Computed values

r2SCAN meta-GGA gives hexagonal Y3NiCu2Al3 (10-10) [P-62m, hexagonal] (slab thickness = 18.0 Å) a WF of 3.0 eV.

r2SCAN meta-GGA gives a neutral Pd vacancy in Ti2Pd2Ni2InAl [P-4m2] (32-atom cell) an average outward breathing displacement of the defect's nearest neighbours of -0.057 Å and a maximum host-atom displacement Δr_max of 0.147 Å.